DFT results

We ran HSE06 (relaxed in HSE06) on N on O's site in amorphous In-Ga-Zn oxide (In:Ga:Zn = 3:1:1) (at an O site originally bonded to Zn at 1.92 Å, In at 2.06 Å, In at 2.08 Å, Fermi level at the conduction band minimum, against ½N2 and ½O2) (remark: a learned potential made the glass; not checked against measurements, and a related check on crystals missed; one site in one model; includes a lasting rearrangement of the glass) and found that its E_f (q = +1) is 4.90 eV.

We ran HISS on substitutional nitrogen (N_O) near the interface in an amorphous Al2O3-on-InGa3Zn2O8 stack, both layers amorphous (1.2 Å into the amorphous Al2O3 from interface 1, at a site bonded to 2 Al + 1 Ga, Fermi level at the VBM of amorphous InGa3Zn2O8, against N2 molecules and O2 molecules) (remark: one site in one model; includes a wider rearrangement of the stack; not converged with the cell's size; not checked against measurements) and found that its E_f (q = +5) is -4.78 eV.

We ran HISS on H interstitial near the o-HfO2(100)/a-Al2O3 interface (3.5 Å into the amorphous Al2O3 from interface 1, bonded to 1 O at charge +1, bonded to 2 Al at charge -1, Fermi level at the VBM of orthorhombic HfO2, against H2 molecules) (remark: one site in one model; not checked against measurements) and found that its E_f (q = 0) is 2.62 eV and its E_f (q = -1) is 5.70 eV.

When adsorbed CHOH on Mo(110) with preadsorbed PF3 at 3.6 per nm² (in-plane cell area 1.12 nm²) is calculated with r²SCAN+rVV10//rev-vdW-DF2 (remark: the same calculation in rev-vdW-DF2 missed its lab check on clean surfaces), the formation energy referenced to gas-phase CH4, H2O and H2 is 0.91 eV.

When PF adsorbed on Co/Si-terminated CoSi2(110) is calculated with r²SCAN+rVV10//rev-vdW-DF2 (remark: the same calculation in rev-vdW-DF2 missed its lab check), the formation energy referenced to gas-phase HF, PH3 and H2 is -1.11 eV.

We ran HISS on a-In-Ga-Zn-O (In:Ga:Zn = 1:1:2) containing an F_i defect (site where it relaxes to a fluoride ion in the -1 charge state, F coordinated to Ga (1.91 Å) and In (2.22 Å), Fermi level at the CBM, relative to ½F2) (remark: a learned potential made the glass; not checked against measurements; one site in one model; includes a lasting rearrangement of the glass) and found that its E_f (q = -1) is -3.79 eV.

We ran RPBE//rev-vdW-DF2 on Al(MeCp)(CH3) adsorbed on Al-terminated D023-ZrAl3(110) (remark: the same calculation in rev-vdW-DF2 missed its lab check; some starts fell apart, so it may be short-lived) and found that its reaction energy of formation from solid aluminum, gaseous CH4 and gaseous H2 is 7.57 eV.

We ran HISS on N on O's site near the interface of Al2O3 on Al0.25Ga0.75N(0001) (1.0 Å into the amorphous Al2O3 from interface 1, the Ga face, (0001), of Al0.25Ga0.75N against Al2O3, at a site bonded to 2 Al + 1 Ga, Fermi level at the VBM of Al0.25Ga0.75N, against N2 molecules and O2 molecules) (remark: one site in one model; includes a wider rearrangement of the stack; not converged with the cell's size; not checked against measurements) and found that its E_f (q = +4) is -0.25 eV and its E_f (q = +2) is 1.59 eV.

When a Si vacancy near the SiO2 interface with fully relaxed (001)-oriented Si0.5Ge0.5 (depth 4.9 Å in Si0.5Ge0.5 from interface 2, site bonded to 2 Ge and 2 Si, E_F at VBM of Si0.5Ge0.5, relative to Si) is calculated with HSE (remark: one site in one model; the defect moves or rebonds away from this site; its rebonding leaves an atom further out short of a bond; not checked against measurements), the E_f (q = -2) is 3.28 eV.

We ran r²SCAN+rVV10//rev-vdW-DF2 on CHCNH adsorbate on Al/Cu-terminated θ-phase CuAl2(101) (remark: the same calculation in rev-vdW-DF2 missed its lab check) and found that its formation energy referenced to gas-phase CH4, NH3 and H2 is 3.20 eV.

When an O vacancy holding one H in amorphous In-W oxide (In:W = 5:1) (mean over sites, Fermi level at the conduction band minimum, against ½O2 and ½H2) is calculated with r²SCAN (remark: a learned potential made the glass; not checked against measurements; single trapped electrons weren't searched, and may be lower in hybrids), the E_f (q = +1) is 3.27 eV.

When O interstitial near SiO2 on polar-face 4H-SiC (2.2 Å into the 4H-SiC from interface 2, the C face, (000-1), of 4H-SiC against SiO2, bonded to 3 Si at charge +2, bonded to 1 C + 2 Si at charge -2, Fermi level at the VBM of 4H-SiC, against O2 molecules) is calculated with HISS (remark: one site in one model; not checked against measurements), the E_f (q = 0) is -0.41 eV.